Within LDA on r2SCAN+rVV10 geometries, a Pca2_1 ZrO$_{2}$ (100) slab in vacuum (6 cation layers) (polar axis c, 1×2 cell, bare, doped with 1 Sr for Zr and 1 O vacancy per 51 Å² cell, dopants in the middle layers) (remark: not checked against measurements; the doped film is only metastable) is found to have an energy to dissolve NaCl-structure SrO in the host and precipitate monoclinic ZrO$_{2}$ of 1.007 eV per Sr and a magnitude of the doping-induced change in the vacuum-level step of 0.46 eV. an unsupported 6-cation-layer Hf$_{0.5}$Zr$_{0.5}$O$_{2}$ (101) slab cleaved from the tetragonal P42/nmc phase (indexed on a 3.6 × 3.6 × 5.2 Å cell, Hf and Zr in alternate planes, bare, doped with 1 Sr for Hf and 1 O vacancy per 45 Å² cell, dopants in the middle layers) was studied in r2SCAN+rVV10 (remark: not checked against measurements; the doped film is only metastable), where its energy to dissolve NaCl-structure SrO in the host and precipitate monoclinic HfO$_{2}$ equals 1.425 eV per Sr and its magnitude of the doping-induced change in the vacuum-level step equals 0.14 eV.